First-principles data

When SrAuCd (Pnma) (r2SCAN structure, axes b < a < c) is calculated with r²SCAN + Boltzmann transport with a constant mean free path (remark: this method missed its lab check), the ordinary Hall effect (OHE) coefficient in a weak a-axis magnetic field at 295 K (negative for electrons) is 3.98 ×10⁻¹⁰ m³/C, the ordinary RH at 295 K (H ∥ b, low-field limit, negative if electron-like) is -3.54 ×10⁻¹⁰ m³/C, the RH (ordinary, B → 0, B ∥ c, T = 295 K, negative if electron-like) is 2.76 ×10⁻¹⁰ m³/C and the directional mean of the ordinary Hall coefficient for ωcτ ≪ 1 at 295 K (RH < 0 for electrons) is 1.06 ×10⁻¹⁰ m³/C. We ran PBEsol + Boltzmann transport with a constant mean free path on tetragonal LiRh2Si2 (P4/mbm) (at the r2SCAN equilibrium geometry) (remark: the same calculation in r2SCAN missed its lab check; the mean Hall coefficient's sign depends on the scattering that is assumed) and found that its ordinary Hall effect (OHE) coefficient in a weak a-axis magnetic field at 295 K (negative for electrons) is 1.96 ×10⁻¹⁰ m³/C, its RH (ordinary, B → 0, B ∥ c, T = 295 K, negative if electron-like) is -2.81 ×10⁻¹⁰ m³/C and its directional mean of the ordinary Hall coefficient for ωcτ ≪ 1 at 295 K (RH < 0 for electrons) is 0.369 ×10⁻¹⁰ m³/C. When hcp Sr (P6_3/mmc) (at the r2SCAN equilibrium geometry) is calculated with HSE06 + Boltzmann transport with a constant relaxation time (remark: the same calculation in r2SCAN missed its lab check on Hall coefficients for a constant mean free path), the ordinary Hall effect (OHE) coefficient in a weak a-axis magnetic field at 295 K (negative for electrons) is 1.18 ×10⁻¹⁰ m³/C, the RH (ordinary, B → 0, B ∥ c, T = 295 K, negative if electron-like) is 12.3 ×10⁻¹⁰ m³/C and the directional mean of the ordinary Hall coefficient for ωcτ ≪ 1 at 295 K (RH < 0 for electrons) is 4.89 ×10⁻¹⁰ m³/C. When LuZnSn2 (P4/nmm) (r2SCAN structure) is calculated with r²SCAN with spin–orbit coupling + Boltzmann transport with a constant relaxation time (remark: the same calculation in r2SCAN missed its lab check on Hall coefficients for a constant mean free path), the ordinary Hall effect (OHE) coefficient in a weak a-axis magnetic field at 295 K (negative for electrons) is -0.125 ×10⁻¹⁰ m³/C, the RH (ordinary, B → 0, B ∥ c, T = 295 K, negative if electron-like) is 0.301 ×10⁻¹⁰ m³/C and the directional mean of the ordinary Hall coefficient for ωcτ ≪ 1 at 295 K (RH < 0 for electrons) is 0.017 ×10⁻¹⁰ m³/C. We ran r²SCAN + Boltzmann transport with a constant mean free path on ullmannite (NiSbS) (at the r2SCAN equilibrium geometry) (remark: this method missed its lab check; the mean Hall coefficient's sign depends on the scattering that is assumed; may not be converged; the bands' parts of the mean Hall coefficient nearly cancel, so unequal scattering could change even its sign) and found that its ordinary Hall effect (OHE) coefficient at 295 K (weak field, negative for electrons) is 4.86 ×10⁻¹⁰ m³/C. We ran PBEsol + Boltzmann transport with a constant relaxation time on tetragonal Ca2SnGe2 (P4/mbm) (at the r2SCAN equilibrium geometry) (remark: the same calculation in r2SCAN missed its lab check on Hall coefficients for a constant mean free path) and found that its ordinary Hall effect (OHE) coefficient in a weak a-axis magnetic field at 295 K (negative for electrons) is -0.823 ×10⁻¹⁰ m³/C, its RH (ordinary, B → 0, B ∥ c, T = 295 K, negative if electron-like) is 6.33 ×10⁻¹⁰ m³/C and its directional mean of the ordinary Hall coefficient for ωcτ ≪ 1 at 295 K (RH < 0 for electrons) is 1.56 ×10⁻¹⁰ m³/C. We ran PBEsol + Boltzmann transport with electron-phonon scattering on B33 TiNi (axes a < c < b) (remark: the same calculation in r2SCAN missed its lab check on Hall coefficients for a constant mean free path) and found that its ordinary Hall effect (OHE) coefficient in a weak a-axis magnetic field at 295 K (negative for electrons) is -7.88 ×10⁻¹⁰ m³/C, its ordinary RH at 295 K (H ∥ b, low-field limit, negative if electron-like) is 5.55 ×10⁻¹⁰ m³/C, its RH (ordinary, B → 0, B ∥ c, T = 295 K, negative if electron-like) is -4.45 ×10⁻¹⁰ m³/C, its directional mean of the ordinary Hall coefficient for ωcτ ≪ 1 at 295 K (RH < 0 for electrons) is -2.26 ×10⁻¹⁰ m³/C and its 295 K Hall mobility calculated from directional means (phonon scattering only) is 6.9 cm2/V·s. We ran r²SCAN with spin–orbit coupling + Boltzmann transport with a constant relaxation time on orthorhombic LuAu3 (Pmmn) (r²SCAN meta-GGA geometry, axes labelled b, c, a from longest to shortest) (remark: the same calculation in r2SCAN missed its lab check on Hall coefficients for a constant mean free path; the mean Hall coefficient's sign depends on the scattering that is assumed) and found that its ordinary Hall effect (OHE) coefficient in a weak a-axis magnetic field at 295 K (negative for electrons) is -3.30 ×10⁻¹⁰ m³/C, its ordinary RH at 295 K (H ∥ b, low-field limit, negative if electron-like) is -3.30 ×10⁻¹⁰ m³/C, its RH (ordinary, B → 0, B ∥ c, T = 295 K, negative if electron-like) is 0.059 ×10⁻¹⁰ m³/C and its directional mean of the ordinary Hall coefficient for ωcτ ≪ 1 at 295 K (RH < 0 for electrons) is -2.18 ×10⁻¹⁰ m³/C. When tetragonal LaRu2Si2 (I4/mmm) (at the r2SCAN equilibrium geometry) is calculated with HSE06 + Boltzmann transport with a constant mean free path (remark: the same calculation in r2SCAN missed its lab check; so anisotropic that a polycrystal's value can lie far from the mean), the ordinary Hall effect (OHE) coefficient in a weak a-axis magnetic field at 295 K (negative for electrons) is 2.71 ×10⁻¹⁰ m³/C, the RH (ordinary, B → 0, B ∥ c, T = 295 K, negative if electron-like) is 2.52 ×10⁻¹⁰ m³/C and the directional mean of the ordinary Hall coefficient for ωcτ ≪ 1 at 295 K (RH < 0 for electrons) is 2.65 ×10⁻¹⁰ m³/C. When TiP-type HfAs (P6_3/mmc) (at the r2SCAN equilibrium geometry) is calculated with r²SCAN + Boltzmann transport with a constant mean free path (remark: this method missed its lab check), the ordinary Hall effect (OHE) coefficient in a weak a-axis magnetic field at 295 K (negative for electrons) is -12.8 ×10⁻¹⁰ m³/C, the RH (ordinary, B → 0, B ∥ c, T = 295 K, negative if electron-like) is -6.87 ×10⁻¹⁰ m³/C and the directional mean of the ordinary Hall coefficient for ωcτ ≪ 1 at 295 K (RH < 0 for electrons) is -10.8 ×10⁻¹⁰ m³/C. When cubic Li2MgPb (Fm-3m) (at the r2SCAN equilibrium geometry) is calculated with r²SCAN with spin–orbit coupling + Boltzmann transport with a constant mean free path (remark: the same calculation in r2SCAN missed its lab check; the mean Hall coefficient's sign depends on the scattering that is assumed), the ordinary Hall effect (OHE) coefficient at 295 K (weak field, negative for electrons) is -0.680 ×10⁻¹⁰ m³/C. We ran HSE06 + Boltzmann transport with a constant mean free path on YPb2 (Cmcm) (r2SCAN structure, axes c < a < b) (remark: the same calculation in r2SCAN missed its lab check; a component's sign depends on the scattering that is assumed) and found that its ordinary Hall effect (OHE) coefficient in a weak a-axis magnetic field at 295 K (negative for electrons) is -0.305 ×10⁻¹⁰ m³/C, its ordinary RH at 295 K (H ∥ b, low-field limit, negative if electron-like) is -0.852 ×10⁻¹⁰ m³/C, its RH (ordinary, B → 0, B ∥ c, T = 295 K, negative if electron-like) is 0.154 ×10⁻¹⁰ m³/C and its directional mean of the ordinary Hall coefficient for ωcτ ≪ 1 at 295 K (RH < 0 for electrons) is -0.334 ×10⁻¹⁰ m³/C.